compound, space group, functional, remark, result
FeTcO3 (iron technetium oxide), P-1, r2SCAN+U, the magnetic order is undecided, largest atomic moment 3.33 μB; magnetisation 0.00 T
NiMo2O7 (nickel molybdenum oxide), C2, r2SCAN+U+rVV10, -, largest atomic moment 1.67 μB; magnetisation 0.00 T; lead of parallel spins over the best other order -14 meV per magnetic atom
YFeO2(AsO4), P-1, r2SCAN+U+rVV10, -, largest atomic moment 3.44 μB; magnetisation 0.00 T; lead of parallel spins over the best other order -33 meV per magnetic atom
Y8Si (yttrium silicide), P-3m1, r2SCAN, the magnetic order is undecided, largest atomic moment 0.34 μB; magnetisation 0.01 T; size of the spin polarisation at Fermi level 20 %; lead of parallel spins over the best other order -1 meV per magnetic atom
MnAl4C4 (manganese aluminum carbide), P6_3/mmc, r2SCAN, -, largest atomic moment 2.16 μB; magnetisation 0.00 T; size of the spin polarisation at Fermi level 0.00 %; lead of parallel spins over the best other order -84 meV per magnetic atom
Cu3NiO5 (copper nickel oxide), C2/m, r2SCAN+U, the magnetic order is undecided, largest atomic moment 1.51 μB; magnetisation 0.00 T; size of the spin polarisation at Fermi level 100 %
intermetallic W3Ru3Cd, P4/nmm, r2SCAN, the magnetic order is undecided, largest atomic moment 0.56 μB; magnetisation 0.11 T; size of the spin polarisation at Fermi level 26 %; lead of parallel spins over the best other order 0.0 meV per magnetic atom
Rh3V2O10 (rhodium vanadium oxide), P4_2/mnm, r2SCAN, the magnetic order is undecided, largest atomic moment 0.27 μB; magnetisation 0.08 T; size of the spin polarisation at Fermi level 41 %; lead of parallel spins over the best other order -2 meV per magnetic atom
K3Sr5Nb4V4O24, C2, r2SCAN, -, largest atomic moment 1.13 μB; magnetisation 0.00 T
CaIrO3F, Pc, r2SCAN, -, largest atomic moment 0.61 μB; magnetisation 0.00 T; lead of parallel spins over the best other order -51 meV per magnetic atom
intermetallic Sc2Fe3Sn, P-3m1, r2SCAN, -, largest atomic moment 3.03 μB; magnetisation 0.80 T; size of the spin polarisation at Fermi level 45 %; lead of parallel spins over the best other order 34 meV per magnetic atom
cobalt pyrovanadate (Co2V2O7), C2/c, r2SCAN+U, -, largest atomic moment 2.53 μB; magnetisation 0.00 T; lead of parallel spins over the best other order -4 meV per magnetic atom
Gd4O5 (gadolinium oxide), Iba2, r2SCAN, -, largest atomic moment 6.90 μB; magnetisation 0.00 T; lead of parallel spins over the best other order -17 meV per magnetic atom
BiRuO4 (bismuth ruthenium oxide), P2_1/c, r2SCAN, -, largest atomic moment 1.26 μB; magnetisation 0.00 T; lead of parallel spins over the best other order -162 meV per magnetic atom
LiCoBr2Cl, P-1, r2SCAN+U, -, largest atomic moment 2.67 μB; magnetisation 0.00 T; lead of parallel spins over the best other order -1.9 meV per magnetic atom
Al2Hf3N5 (aluminum hafnium nitride), P3m1, r2SCAN, -, largest atomic moment 0.05 μB; magnetisation 0.00 T; size of the spin polarisation at Fermi level 0.00 %